* 2H-aluminium nitride, yttrium atom occupying an aluminum lattice site neighboring a boron atom occupying an aluminum lattice site (YAl–BAl), charge 0, Cs symmetry, local vibrational mode: the highest of 3, mainly a stretch of N-B: r2SCAN harmonic vibrational frequency 1061 1/cm, ω<sub>harm</sub> (defect B: ¹¹B → ¹⁰B) 1093 1/cm, harmonic frequency ω with nitrogen-15 substituted for one nitrogen-14 atom at a distance of 1.47 Å from the defect's boron 1051 1/cm
* alpha-gallium mononitride, beryllium interstitial neighboring a lithium atom occupying a gallium lattice site (Be<sub>i</sub>–Li<sub>Ga</sub>), spin-polarized, total moment 1 μB at charge state +1 and 0 μB at charge state 0: DD-r2SCAN (remark: it has rearranged away from the named sites; the same atoms are lower as another defect) transition level ε(+1/0) measured from the VBM 0.51 eV, transition level ε(+1/0) measured down from the CBM 3.18 eV
* reaction of H<sub>3</sub>PO<sub>4</sub> with AlF<sub>2</sub>(H<sub>2</sub>O)–NHAl(OH)<sub>2</sub>(H<sub>2</sub>O) (model compound for AlN) that cleaves the Al–N linkage in aqueous solution, 3 added explicit waters, c(etchant) = 1 mol/L, via initial addition of the new group to the metal: r2SCAN-D4/SMD//B3LYP-D4 (remark: this method missed its lab check; includes the metal's uptake of water; the metal may hold too few waters; forms with a further bridge, which can be much lower, were left out) Gibbs energy change ΔG for forming the prereaction complex from the separated reactants at 25 °C -44.7 kJ/mol, activation free energy from the separated reactants to the first transition state (Al–O bond formation) at 25 °C -20.1 kJ/mol, intermediate free energy referenced to the free reactants (bond not yet broken, entering group other than water bonded to the metal, 25 °C) -59.4 kJ/mol, free energy of the product complex with respect to the isolated reactants at 25 °C -119.9 kJ/mol
* O<sub>2</sub>(ad) → 2 O(ad) on Rh(211) (EtCp precoverage: 1.7 nm⁻²), surface cell area 1.78 nm²: harmonic transition-state theory on r2SCAN+rVV10//rev-vdW-DF2 (remark: the same calculation in rev-vdW-DF2 missed its lab check on clean surfaces' barriers; the slab's lower magnetic state isn't used) log₁₀(k_−1/s⁻¹), reverse step, per site with θ = 1 for each reacting adsorbate, T = 300 °C -13.2
* Cl interstitial in an amorphous In-Ga mixed oxide (In:Ga = 1:2 by moles of metal), Fermi level at the conduction band edge, relative to ½Cl<sub>2</sub>: HSE06 (remark: a learned potential made the glass; not checked against measurements) site-to-site variation (standard deviation) of ΔH<sub>f</sub> for the defect with charge -1 0.13 eV
* molybdenum [Im-3m, #229], cleavage through a sheet of interstitial H in the (100) plane, Γ_H = 2.52 nm⁻² (1 per 4 primitive 2D cells), cell charge q = 0, cleaved between atomic planes spaced by 1.58 Å: r2SCAN (remark: r2SCAN probably overstates the clean faces' magnetism) rigid decohesion energy at an opening of 0.25 Å 0.398 J/m2, rigid decohesion energy at an opening of 0.45 Å 1.071 J/m2, rigid decohesion energy at an opening of 0.65 Å 1.852 J/m2, rigid decohesion energy at an opening of 0.9 Å 2.830 J/m2, rigid decohesion energy at an opening of 1.4 Å 4.445 J/m2, rigid decohesion energy at an opening of 2.2 Å 5.883 J/m2
* cubic Sc2O3 [Ia-3], Pd on Sc's site, on the 8a site with 6 O neighbours at a mean 2.12 Å: r2SCAN with HSE06 band edges (remark: less sure for a partly filled d or f shell; the host's gap may be too narrow) transition level ε(+1/0) measured from the VBM 2.51 eV, transition level ε(+1/0) measured down from the CBM 3.18 eV, transition level ε(0/-1) measured from the VBM 2.83 eV, transition level ε(0/-1) measured down from the CBM 2.87 eV
* a free-standing (101) film of 6 cation layers cut from tetragonal (P42/nmc) ZrO2, indexed on a 3.6 × 3.6 × 5.2 Å cell, with 2 H2O taken up on each face, doped with 1 La for Zr and 1 interstitial H per 45 Å² cell, dopants in the middle layers: r2SCAN+rVV10 (remark: not checked against measurements; sensitive to the arrangement of H; the k-mesh can miss a band edge) ionization energy of the surface with the higher vacuum level 7.06 eV, ionization energy of the surface with the lower vacuum level 6.47 eV, electron affinity χ on the side with the higher vacuum level 2.75 eV, electron affinity relative to the lower of the film's two vacuum levels 2.16 eV, calculated electronic band gap (counting any surface states) 4.30 eV
* SiH<sub>3</sub>CH<sub>3</sub>* dissociation to SiH<sub>2</sub>CH<sub>3</sub>* + H* on the Si-terminated (011) surface of MnP-type RhSi, axes ordered b < a < c, with a precoverage of 12.6 Si per nm², surface cell area 1.58 nm²: RPBE//rev-vdW-DF2 (remark: the search may have missed a lower arrangement of the layer) reverse barrier referenced to the products adsorbed separately 1.46 eV, energy of the activated complex relative to the reactant in the gas phase 0.89 eV
* rearranged, initially bare monoclinic HfO<sub>2</sub>(001) surface at an adsorbed HBr coverage of 11.4 nm⁻², reaction HBr(g) → HBr(surface, split or whole), 1.05 nm² surface cell: HSE06//r2SCAN+rVV10 (remark: not checked against measurements; a rebuilt layer, which a real surface needn't reach) cumulative average reaction energy up to this coverage, starting from zero -0.98 eV, average reaction energy from 8.5 per nm² to this coverage -0.32 eV
* amorphous oxide of In and Zn in the atomic ratio 1:1, In atom (bonded to 6 O; to 5 O without the defect; 2.75 Å from the defect) at interstitial H (charge -1; as a hydroxyl; nearest metals Zn at 2.5 Å, In at 2.6 Å, In at 2.8 Å, Zn at 2.8 Å and In at 3.5 Å): r2SCAN (remark: such values missed their lab check, which had only other elements; a learned potential made the glass; it may ionize in a larger cell; metals trap two of the electrons, and in HSE06 such forms are almost never as stable as charge +1; includes a lasting rearrangement of the glass) ¹¹⁵In NQCC (C_Q) 169 MHz, asymmetry parameter η of the electric field gradient tensor 0.42
* interstitial H in amorphous In-Si oxide (In:Si = 14:1): r2SCAN (remark: a learned potential made the glass; not checked against measurements; in r2SCAN it would probably ionise first at some sites) lowest single-hop barrier, standard deviation over sites (q = -1, H moves among the metals) 0.30 eV